Computed values

With DFT-LDA, we obtain for BNH5Br (space group Cmc21, orthorhombic) an electron band mass of 1.00 mₑ. Calculations on TlCdCrCl6 (space group P312, trigonal) with GGA-PBEsol yield an electron band mass of 1.36 mₑ. Calculations on Ba2ScTaO6 (space group P4/mmm, tetragonal) with r²SCAN (remark: doubtful) yield an electron band mass of 0.47 mₑ. With GGA-PBEsol, we obtain for BaSrIn4O8 (space group Pm, monoclinic) (under an applied pressure of 12 GPa) an electron band mass of 0.33 mₑ. With HSE06+D3, we obtain for PF3 (space group Ama2, orthorhombic) an electron band mass of 1.77 mₑ. With SCAN+rVV10, we obtain for CuAl3P2S2 (space group P-4m2, tetragonal) (remark: doubtful) an electron band mass of 0.41 mₑ. Calculations on NaLi2Rh3S6 (space group R-3, rhombohedral) (under uniaxial strain of +1.6% in the [0001] direction, other dimensions fixed) with GLLB-SC (remark: doubtful) yield an electron band mass of 0.44 mₑ. With HSE, we obtain for Mg3AsCl3 (space group Pm, monoclinic) an electron band mass of 0.32 mₑ. With DFT-LDA, we obtain for MgSbTe2Cl (space group C2/m, monoclinic) an electron band mass of 0.18 mₑ. With HLE17, we obtain for C8H6S2 (space group P21/c) (+0.75% uniaxial strain along [001]) an electron band mass of 3.83 mₑ. With MVS, we obtain for POI3 (space group Pmn21) (remark: doubtful) an electron band mass of 3.22 mₑ. With r²SCAN, we obtain for CuPS3 (space group P42/mnm, tetragonal) an electron band mass of 2.05 mₑ. With GGA-PBEsol, we obtain for SrPbH2O2ClBr (space group P3m1, trigonal) an electron band mass of 0.46 mₑ. With r²SCAN, we obtain for KBe2BO3H2 (space group R32, rhombohedral) an electron band mass of 0.73 mₑ. Calculations on Ag6AsPS6 (space group R3, rhombohedral) (under an applied pressure of 1 GPa) with r2SCAN+D3(BJ) yield an electron band mass of 0.48 mₑ. With rev-vdW-DF2, we obtain for Ta2O5 (space group P-1) an electron band mass of 1.14 mₑ. With r²SCAN, we obtain for Ga5N3O3 (space group Pmm2, orthorhombic) an electron band mass of 0.24 mₑ. Calculations on RbAg3S2 (space group C2/m, monoclinic) with GGA-PBEsol (remark: doubtful: the gap is so narrow that the bands may be inverted) yield an electron band mass of 0.15 mₑ. Calculations on NaBa4Ta3O12 (space group Im-3m, cubic) (sheared by +3% between the [110] and [001] axes) with r²SCAN (remark: doubtful: the result may have an error that comes from the set-up or the analysis) yield an electron band mass of 0.84 mₑ. With r²SCAN, we obtain for InAsO4 (space group P21/c, monoclinic) an electron band mass of 0.23 mₑ. Calculations on P (space group R-3m, rhombohedral) with r2SCAN+D3(BJ) yield an electron band mass of 0.44 mₑ. When P (black phosphorus, Cmce) is measured, the electron mass is 0.33 m_e (single crystal, cyclotron mass, field perpendicular to ac plane, 10.4 meV, cyclotron resonance). With HSE, we obtain for CuV2O6 (space group P-1, triclinic) (remark: doubtful) an electron band mass of 2.34 mₑ. Calculations on ordered InP0.4As0.6 (space group I-4m2, tetragonal) with r²SCAN yield an electron band mass of 0.03 mₑ. Calculations on CsGaTe2 (space group Ama2, orthorhombic) (sheared by +1.5% between the [100] and [001] axes) with HLE17 yield an electron band mass of 1.15 mₑ. Calculations on Sr2TiPbO6 (space group R-3) with HSE yield an electron band mass of 0.45 mₑ. Calculations on AgGaP2Se6 (space group P-31c, trigonal) (+1% biaxial strain in (0001), no Poisson relaxation) with rev-vdW-DF2 yield an electron band mass of 0.16 mₑ. Calculations on 2H-AgAlO2 (sheared by +2.4% between the [11-20] and [1-100] axes) with GLLB-SC yield an electron band mass of 0.53 mₑ. Calculations on HfPtO4 (space group C2/m, monoclinic) with MS-PBEl (remark: doubtful) yield an electron band mass of 3.65 mₑ. Calculations on ZrGe2O6 (space group P-31m) with GGA-PBEsol (remark: doubtful) yield an electron band mass of 0.82 mₑ. With GLLB-SC, we obtain for SiSSe (space group P21/c, monoclinic) (uniaxial [001] strain of -1%) (remark: doubtful) an electron band mass of 0.73 mₑ. Calculations on B5PAs3Sb (space group R3m, rhombohedral) (biaxially strained by -1% in the (0001) plane) with TASK yield an electron band mass of 0.29 mₑ. Calculations on BaAgPTe4 (space group I-4) with MGGAC yield an electron band mass of 1.44 mₑ.